DFT results

At the DFT (LDA) level, CaPt$_2$ZnSi in P4/nmm, No. 129 shows a density of states N(E) averaged over approximately E$_F$ ± 0.4 eV of 0.472 states/eV per atom.
According to PET-OMAD-S+D3(BJ) (machine-learned potential), Hf3ZrS8 in R-3m has a formation energy from the elements of -1.70 eV per atom.
At the MACE-MPA-0 (machine-learned potential) level, InBiO4 in Cmmm shows a formation energy from the elements of -1.30 eV per atom.
According to DFT-PBEsol, a neutral Sr vacancy (site 1 of 2) in Sr$_4$HfCoO$_8$ in Cmmm, No. 65 (pure-element reservoirs, 28-atom supercell) has an energy of formation of 7.21 eV.
At the SCAN level, a neutral Nb vacancy in Nb$_2$BGe in P6$_3$/mmc, No. 194 (calculated in a cell of 32 atoms) shows a density of states N(E) averaged over approximately E$_F$ ± 0.4 eV of 0.436 states/eV per atom.
At the DFT-r2SCAN level, Hg at the Ga position (site 2 of 4) in CdGa$_4$P$_4$S in Cm, No. 8 (1/12 substitution) shows a ΔE$_{sub}$ of 2.28 eV.
At the DFT-PBEsol level, a (110) film of Mg$_2$Sc$_2$MnS$_6$ (thickness: approx. 10 Å, indexing: ordered cell) shows an EA of 4.13 eV.
At the PET-OMat-S (machine-learned potential) level, ordered Ta$_{0.125}$Nb$_{0.875}$N in P$\bar{6}$m2, No. 187 shows a formation energy from the elements of -1.08 eV per atom.
At the DFT-r2SCAN level, a neutral In-on-Ga antisite in CuInGa4O8 in F-43m (28-atom cell) shows a mean radial shift ⟨Δr⟩ of the defect's first neighbours (negative if inward) of 0.136 angstrom and a largest displacement of a host atom of 0.181 angstrom.
At the r2SCAN+D3(BJ) level, Ca$_2$MgAu$_3$Al$_4$ in P$\bar{4}$m2, No. 115 shows a density of states N(E) averaged over approximately E$_F$ ± 0.4 eV of 0.463 states/eV per atom.
According to DFT-r2SCAN, BaSr$_4$Ca in P4/mmm, No. 123 has a formation energy from the elements of 0.01 eV per atom.
At the DFT-r2SCAN level, a neutral Al vacancy in Ti$_2$CoAl in I4/mmm, No. 139 (calculated in a cell of 32 atoms) (remark: doubtful) shows a highest spin magnetic moment among all atomic sites of 1.217 Bohr magnetons.
According to DFT-PBEsol, a neutral Ge antisite on the Pd site in WPdNi$_2$Ge$_2$ in P4mm, No. 99 (calculated in a cell of 24 atoms) has a density of states N(E) averaged over approximately E$_F$ ± 0.4 eV of 0.607 states/eV per atom.
At the SevenNet-0 (machine-learned potential) level, a neutral Ga interstitial in GaAl5As4Sb2 in P2 (24-atom cell, from the pure elements) shows an energy of formation of 1.64 eV.
According to mBEEF, a neutral Zn vacancy (next to 8 Ag and 6 Zn) in RhAg$_3$Zn$_4$ in P4/mmm, No. 123 (calculated in a cell of 32 atoms) has a density of states N(E) averaged over approximately E$_F$ ± 0.4 eV of 0.256 states/eV per atom.
At the DFT-PBEsol level, Hf substituting for Mn in MnAl in Pm-3m (1 in 16) shows a density of states N(E) averaged over approximately E$_F$ ± 0.4 eV of 0.902 states/eV per atom, a spin polarization near the Fermi level of -68.33 % and a highest spin magnetic moment among all atomic sites of 2.418 Bohr magnetons.
At the rVV10 level, BaTeSe$_2$(001) in C2/c, No. 15 (10.8 Å thick film) shows an ionization potential (IP) of 4.87 eV.
At the MS-PBEl level, WIr$_2$Ga in P4/mmm, No. 123 (remark: doubtful: it includes the strain energy of another functional's geometry) shows a formation energy from the elements of -0.39 eV per atom.
At the AM05 level, Ir at the Sn position in cubic tin telluride (1/16 substitution) (remark: doubtful) shows a total spin magnetic moment of the cell of 1.002 Bohr magnetons and a highest spin magnetic moment among all atomic sites of 0.274 Bohr magnetons.
According to DFT-HSE06, a (100) film of TiCo$_2$Al$_2$ (film thickness ~11 Å) (remark: doubtful) has a workfunction of 3.75 eV.
At the DFT-HSE06 level, Sr$_3$SbBr$_3$ in Pm$\bar{3}$m, No. 221 shows a calculated largest gap near E$_F$ of 2.268 eV and a calculated energy gap between occupied and unoccupied states of 2.268 eV.
According to DFT (LDA), Cd$_4$ZnHgS$_4$Se$_2$ in Cm, No. 8 has a formation energy from the elements of -0.64 eV per atom.
At the DFT-PBEsol level, Co3Rh2NiAl6 in Immm shows a formation energy from the elements of -0.75 eV per atom.
According to r2SCAN+rVV10, Ti at the Mg position in NiAs-type magnesium telluride (1/36 substitution) has a total spin magnetic moment of the cell of 2 Bohr magnetons and a highest spin magnetic moment among all atomic sites of 1.663 Bohr magnetons.
At the vdW-DF-cx level, TiVRuSn(110) in F$\bar{4}$3m, No. 216 (4.4 Å thick film) shows a magnetic moment per atom of 0.74 Bohr magnetons per atom.
According to WC, TiNb$_4$(100) in C2/m, No. 12 (13.4 Å thick film) has a density of states N(E) averaged over approximately E$_F$ ± 0.2 eV of 1.388 states/eV per atom.
According to DFT-PBEsol, Sn$_6$Ge$_{14}$As in P1, No. 1 (distant pair) has a density of states N(E) averaged over approximately E$_F$ ± 0.4 eV of 0.227 states/eV per atom.
At the DFT (LDA) level, Ti substituting for Nb (site 1 of 4) in Nb2W2CN3 in P3m1 (25% Ti) shows a density of states N(E) averaged over approximately E$_F$ ± 0.4 eV of 0.246 states/eV per atom.
At the WC level, BaAg$_5$Ga$_2$(010) in Immm, No. 71 (3.8 Å thick film) shows a density of states N(E) averaged over approximately E$_F$ ± 0.2 eV of 0.523 states/eV per atom.
At the r2SCAN+rVV10 level, CoPd in P3m1, No. 156 shows a density of states N(E) averaged over approximately E$_F$ ± 0.4 eV of 0.861 states/eV per atom, a spin polarization near the Fermi level of -57.33 % and a highest spin magnetic moment among all atomic sites of 2.080 Bohr magnetons. As measured, CoPd (phase not stated) has an ordered moment of 1.97 μB (for Co, neutron diffraction).
According to DFT-HSE06, Hf substituting for Ta in Ta2W3Mo2 in C2/m (1 in 8) has a density of states N(E) averaged over approximately E$_F$ ± 0.4 eV of 0.472 states/eV per atom.
According to DFT-HSE06, a neutral Hf vacancy in ordered Hf$_{0.25}$Zr$_{0.5}$Ti$_{0.25}$N in C2/m, No. 12 (pure-element reservoirs, 32-atom supercell) (remark: doubtful: it includes the strain energy of another functional's geometry) has an energy of formation of 2.49 eV.